DFT results

* ordered Cd0.5Zn0.5O (Pmn21), Fe dopant on a Zn site (Fe_Zn), site fraction 1/8: r2SCAN (remark: doubtful: the moment doesn't fit the electron count, so bands are partly filled on this k-mesh) calculated width of the largest electronic gap close to E_F 0.465 eV, calculated HOMO-LUMO gap 0.000 eV
* Ga4AlSb3As2 (Imm2): MACE-MPA-0 (machine-learned potential) cell volume per atom 27.2 A^3/atom
* Pd4Se (001) (P-421c), 8.5-Å-thick slab: PBE density of electronic states g(E) within roughly 0.2 eV on either side of the Fermi level 0.734 states/eV per atom
* trigonal barium disilicide (11-20), 4.1-Å-thick slab: r2SCAN E_surf 0.63 J/m²
* MnSb2F12 (P-1), 2D sheet, 2 ML: HSE06 ionization energy 9.92 eV
* BaAlSi (P-6m2): SCAN density of electronic states g(E) within roughly 0.2 eV on either side of the Fermi level 0.474 states/eV per atom, average electron speed at the Fermi level 4.892 10⁵ m/s
* Ti2WSi6 (001) (C2/m), 9.1-Å-thick slab: PBEsol average nearest-neighbor distance 2.565 Å, extent of the slab's atomic coordinates along the surface normal 7.794 Å, shortest interatomic distance 2.528 Å
* bismuth selenochloride (001) (Pnma), 7.5-Å-thick slab: HSE06@PBE calculated minimum vertical band gap 2.602 eV
* Mg6ZnO7 (R-3m), N substituting for O (site 2 of 4), 4.76% N: PBEsol cell parameter a 2.987 Å, cell parameter along the c axis 51.41 Å, average distance from the impurity site to the 6 nearest atoms 2.141 Å, per-atom volume change ΔV/V_0 0.721 %
* half-Heusler ScAuSn (F-43m): PET-OMAD-S (machine-learned potential) ΔE_f -0.83 eV per atom
* ordered Sn0.25Si0.25Ge0.5 (R3m), B dopant on a Si site (B_Si), site fraction 1/7: PBE cell parameter a 4.104 Å, cell parameter along the c axis 20.50 Å, average distance from the impurity site to the 4 nearest atoms 2.187 Å, per-atom volume change ΔV/V_0 -3.589 %
* defect chalcopyrite cadmium indium selenide: revPBE ΔE_f -0.62 eV per atom
* copper (110) (Fm-3m), 8.8-Å-thick slab: PBEsol average nearest-neighbor distance 2.459 Å, extent of the slab's atomic coordinates along the surface normal 7.388 Å, shortest interatomic distance 2.445 Å
* BSbO4 (I-4), (100) surface, 7.2 Å film: rSCAN calculated minimum vertical band gap 3.464 eV
* Co3Pt2Ni3 (P4mm), Zn dopant on a Co site (Zn_Co) (next to 4 Co, 4 Ni and 4 Pt), x_Zn = 8.33%: AM05 density of electronic states g(E) within roughly 0.4 eV on either side of the Fermi level 1.248 states/eV per atom, spin polarization near the Fermi level -52.88 %, net magnetic moment of the simulation cell (spin only) 29.87 Bohr magnetons, maximum local spin moment 1.812 Bohr magnetons
* YTaC2 (R-3m), Zr dopant on a Ta site (Zr_Ta), site fraction 1/7: LDA cell parameter a 3.268 Å, cell parameter along the c axis 16.54 Å, average distance from the impurity site to the 6 nearest atoms 2.293 Å, per-atom volume change ΔV/V_0 1.314 %